Calculated properties

Calculations on an Ag-for-Ir substitution (AgIr) in Y2IrSi [C2] (substitution level 1/7) with DFT-HSE06 yield an average DOS within approximately ±0.4 eV of the Fermi level of 0.586 states/eV per atom. With rVV10, we obtain for a Mo-for-Cr substitution (Mo_{Cr}) in V2CrS6 [P-1] (substitution level 1/4) a substitution energy E_sub of -0.36 eV. With DFT-r2SCAN, we obtain for an As-for-P substitution (AsP) (site 6 of 6) in InGa2P3 [Pm] (substitution level 1/12) a computed largest spacing between adjacent energy levels near the Fermi level of 1.356 eV and a computed electronic gap between occupied and empty levels of 1.356 eV. Calculations on Cs2UO2Cl4 [C2/m] with DFT-HSE06 yield a computed largest spacing between adjacent energy levels near the Fermi level of 4.291 eV and a computed electronic gap between occupied and empty levels of 4.291 eV. Calculations on a neutral In vacancy (site 1 of 2) in In2GaN3 [R3] (24-atom cell) with vdW-DF-cx yield a total spin moment per cell of 2.997 μB and a maximum spin magnetic moment on a single atom of 0.696 μB. With DFT-r2SCAN, we obtain for a (010)-oriented Sc3GeTe2 surface [C2/c] (t_film = 18.1 Å) an avg. NN distance rNN of 2.773 Å, a separation of the film's two opposite outermost atomic planes of 16.83 Å and a shortest interatomic distance d_min of 2.646 Å. With r2SCAN+rVV10, we obtain for Al4Sb3P [Imma] (remark: doubtful: it includes the strain energy of another functional's geometry) a mixing energy relative to AlP and AlSb in the P42/mnm structure of 43.01 meV atom⁻¹. Calculations on NaAg2PS4 [I-42m] with r2SCAN+D3(BJ)-ATM yield a computed largest spacing between adjacent energy levels near the Fermi level of 2.033 eV and a computed electronic gap between occupied and empty levels of 2.033 eV. With DFT (LDA), we obtain for H-phase Ti2AlN an average DOS within approximately ±0.4 eV of the Fermi level of 0.449 states/eV per atom. Calculations on Mg3Sc3Pd2Au [P-62m] with DFT-PBEsol yield a frequency of the lowest Γ-point optical mode (negative values denote imaginary frequencies) of 77.89 cm-1. With HISS, we obtain for a (100)-oriented YbMn2Ge2 surface [I4/mmm] (t_film = 3.9 Å) a computed energy gap of 0.00 eV. Calculations on a (100)-oriented Co2Ni3Al2 surface [C2/m] (t_film = 3.7 Å) with DFT-PBEsol yield a magnetic moment of 0.55 μB per atom. With DFT-PBEsol, we obtain for a neutral Ge interstitial in La2Pd3Ge5 [C2/c] (40-atom cell, from the pure elements) an energy of formation of 3.04 eV. Calculations on Sr2ZrO4 [Pbam] with r2SCAN+rVV10 yield a computed smallest direct gap of 4.019 eV. With r2SCAN+D3(BJ), we obtain for In3GaTeSe3 [Pm] a hole conductivity effective mass (directional harmonic mean) of 0.228 m_0 and a mixing energy relative to In3GaSe4 and In3GaTe4 in the R3m structure of 20.03 meV atom⁻¹. Calculations on potassium manganese fluoride [P21/m] with DFT-HSE06 (remark: not the ground state) yield a computed energy gap of 3.91 eV. With DFT-r2SCAN, we obtain for Ba2AgIn2 [C2/m] (remark: doubtful: it includes the strain energy of another functional's geometry) a ΔHf of -0.46 eV/atom. With DFT-PBEsol, we obtain for a (10-10)-oriented Ti6BP2 surface [P-62m] (t_film = 11.3 Å) an electron work function of 3.88 eV. With HSE12, we obtain for thallium hexafluorogermanate [P-3m1] a computed energy gap of 6.31 eV. Calculations on HgZn3S3Te [P3m1] with Stillinger-Weber (force field) (remark: without LO-TO splitting) yield a highest phonon wavenumber at q = 0 (without LO–TO splitting) of 443 cm-1. Calculations on a neutral Ga-on-In antisite (site 1 of 2) in In2GaBP4 [Pm] (32-atom cell, from the pure elements) with SevenNet-l3i5 (machine-learned potential) yield an energy of formation of -0.65 eV. With DFT-HSE06, we obtain for Ca3In12Sn [P4/mmm] an average DOS within approximately ±0.4 eV of the Fermi level of 0.427 states/eV per atom. Calculations on the (010) surface of ScAg2Zn [Cmcm] (10.2 Å film) with DFT-PBEsol yield a surface formation energy of 1.11 J m-2. With PET-OMat-S (machine-learned potential), we obtain for the (11-20) surface of Ti3Pt2NiSi3 [P3m1] (8.1 Å film) a surface formation energy of 2.04 J m-2. With PET-OMat-S (machine-learned potential), we obtain for CdZnSi2As4 [I-4] a shear modulus (VRH average) of 35.05 GPa, a VRH Young's modulus of 88.47 GPa, a C11 of 95.80 GPa, a C12 of 44.56 GPa, a C13 of 46.93 GPa and a C33 of 89.45 GPa. Calculations on Pd2Au12AlIn [Cmmm] with DFT-PBEsol yield a bulk modulus of 168 GPa. With DFT-PBEsol, we obtain for a Re-for-Nb substitution (ReNb) in orthorhombic potassium niobate (substitution level 1/6) a substitution energy E_sub of 4.18 eV. With DFT-HSE06, we obtain for the (100) surface of TaPt4 [I4/m] (12.5 Å film) (remark: doubtful: it includes the strain energy of another functional's geometry) a surface formation energy of 2.28 J m-2. Calculations on a (110)-oriented film of RhPdZnGa (thickness of about 8 Å, with substitution of the outermost Ga by Al) with BLYP yield an electron work function of 4.50 eV. Calculations on the (110) surface of Ru4GeSi3 [P4/mmm] (10.4 Å film) with DFT-HSE06 (remark: doubtful: it includes the strain energy of another functional's geometry) yield a surface formation energy of 1.77 J m-2. With DFT-PBEsol, we obtain for the neutral O vacancy (Vac_{O}) in K2H2VOF5 [C2/c] (supercell size: 44 atoms) a total spin moment per cell of 8 μB and a maximum spin magnetic moment on a single atom of 1.626 μB. Calculations on CuAlSTe [Cc] with PET-OMat-S (machine-learned potential) yield a ΔHf of -0.54 eV/atom.